Computed values

Task: estimate the r2SCAN+rVV10 result for the (0001) surface of ScTe2 (space group P-3m1).
Answer: surface energy σ 0.20 J m-2

Task: estimate the r2SCAN+rVV10 result for the (010) facet of Ag₂S₃ (space group Fdd2).
Answer: surface energy σ 0.33 J m-2

Q: What does r²SCAN give for the (001) facet of Sc₄Zr₂Ti₃Al₁₉ (space group Pmmm)?
A: The surface energy σ is 1.46 J m-2.

Q: What does PBEsol give for the (010) facet of RbY₄Ge₅ (space group Cmcm)?
A: The surface energy σ is 0.07 J m-2.